DFT results

1. CO2 (P42/mnm), started as P41212: SCAN+rVV10 energy relative to the P42/mnm structure -0.03 meV/atom
2. In₂Ga₂AsSb₃ (R3̄m, #166), at the lattice parameters of In₂Ga₂PSb₃: HSE12s theoretical band gap 0.0 eV
3. MoNbS4 (Pmmn): r2SCAN+D3(BJ) formation energy -1.2 eV/atom
4. Ba₂CaRuO₆ (I4/m, #87): DFT-r2SCAN (remark: not the ground state) density of states within about 0.2 eV of the Fermi level 0.494 states/eV per atom, spin polarisation near the Fermi level 100 %, largest spin moment on one atom 1.399 μB
5. Ru6Al5Si (Cmmm): DFT-r2SCAN formation energy -0.8 eV/atom
6. Cd₄Mg₃S₆Se (R3m, #160): DFT-r2SCAN hole mass (harmonic mean over directions) 0.575 m_e
7. Sr₄PbSeI₂ (P2/m, #10): SevenNet-0 (machine-learned potential) (remark: doubtful: it relaxed to a cell whose proportions differ from the given one's by over 8%) volume 39 Å³/atom
8. SrBi₂S₄ (R3̄m, #166): DFT (LDA) bulk modulus 56 GPa
9. Sc₄SnSe₃ (Cmmm, #65), -2.25% biaxial strain parallel to (010), zero out-of-plane strain: DFT-HSE06 density of states within about 0.2 eV of the Fermi level 0.293 states/eV per atom, energy relative to the unstrained cell 15.63 meV/atom, mean in-plane stress, positive in tension -5.565 GPa
10. Ta₈Ru₃Zn (P4/mmm, #123): WC theoretical band gap 0.0 eV
11. HfHgGa₂ (P4/mmm, #123): DFT-PBEsol lowest optical phonon at the zone centre (negative if imaginary) 72.67 cm⁻¹
12. C₂N₂Te₃ (Pnma, #62): DFT (LDA) (remark: doubtful: it includes the strain energy of another functional's geometry) formation energy 0.6 eV/atom
13. V₇Ni (I4/mmm, #139): DFT-HSE06 (remark: doubtful: it includes the strain energy of another functional's geometry) formation energy -0.1 eV/atom
14. SnGe₆Se₃Te₄ (R3m, #160), +1.5% biaxial strain parallel to (0001), zero out-of-plane strain: rev-vdW-DF2 energy relative to the unstrained cell 3.841 meV/atom, mean in-plane stress, positive in tension 1.612 GPa
15. Zr₂WTi₂C₅ (R3m, #160), uniaxially strained by +2% along [0001]: PET-OMat-S (machine-learned potential) energy relative to the unstrained cell 5.363 meV/atom, uniaxial stress, positive in tension 7.635 GPa
16. In₃Sc₂N₅ (C2/m, #12): PET-OMAD-S (machine-learned potential) bulk modulus 178 GPa
17. Cs2InH5 (P4/mmm): DFT-r2SCAN theoretical smallest direct gap 2.372 eV
18. TaVS5 (P-1): DFT-r2SCAN theoretical band gap 0.0 eV
19. V7Cr6 (R-3m), +1.5% biaxial strain in the (0001) plane: MACE-MPA-0 (machine-learned potential) volume 13 Å³/atom
20. LaGa₂ (P6/mmm, #191), uniaxially strained by -1% along [11̄00]: SG4 theoretical band gap 0.0 eV [measured: unstrained LaGa2 (P6/mmm): band gap 0 eV (a metal, no gap)]
21. wurtzite cadmium sulphide (P6₃mc, #186), uniaxially strained by -0.5% along [11̄00]: DFT-PBEsol electron effective mass 0.12 m_e [measured: unstrained CdS (hexagonal, P63mc): electron mass 0.21 m_e]
22. 3R beta-CuCNS, uniaxially strained by +0.8% along [112̄0]: DSH theoretical band gap 4.7 eV [measured: CuCNS (β, R3m): optical gap 3.6 eV (p-type, absorption edge at 345 nm, diffuse reflectance)]
23. SrCu₃Ge₄O₁₂ (Im3̄, #204), under biaxial strain of -1% in the (001) plane: PBEsol+DMFT largest lasting moment of a d shell in the paramagnet 0.870 μB, largest instantaneous moment of a d shell 0.944 μB
24. Ta₄Mo₃ (R3m, #160): DFT-PBEsol formation energy -0.1 eV/atom
25. Ga₄SeS₃ (Cm, #8): HSE06+D3(BJ) theoretical band gap 2.2 eV
26. C₆H₄INO₂ (P1̄, #2), pressure: 1.5 GPa: r2SCAN+D3(BJ)-ATM electron effective mass 2.89 m_e
27. HfWO₅ (Pm, #6): DFT-HSE06 theoretical band gap 1.6 eV
28. MoSn₄S₁₀ (P3̄m1, #164): rMS-RPBEl theoretical band gap 0.0 eV
29. PbS (lead(II) sulfide) (I4/mmm, #139): DFT-PBEsol reflectance at 589 nm 48.17 %, refractive index at 589 nm 5.159, refractive index at 193 nm 0.918, extinction coefficient at 193 nm 1.612 [measured: PbS (Fm-3m): refractive index 4 (at 1000 nm)]
30. Sc2PSb (P63/mmc): DFT (LDA) theoretical band gap 0.0 eV
31. BaRhIrSn2 (I-4m2): DFT-HSE06 volume 24 Å³/atom
32. TiSe₂ (titanium diselenide) (R3̄m, #166): rev-vdW-DF2 elastic constant C13 12.89 GPa, elastic constant C33 38.84 GPa, elastic constant C44 4.06 GPa, Poisson's ratio (Hill average) 0.303